Computed values

Crystal, Space group, System, Method, Atomic volume [A^3/atom]
tetragonal GeSi₅, I4̄m2, uniaxial [001] strain of -0.8%, PET-OMat-S (machine-learned potential), 21
monoclinic ordered CuGaS₀.₅Te₁.₅, C2, -1% equibiaxial strain in (001), HSE, 25
monoclinic K₂LaBiSe₄, P2/m, -, PET-MAD-S 1.6 (machine-learned potential), 32
tetragonal Na₂N₃I, P4/mbm, -, GGA-PBEsol, 19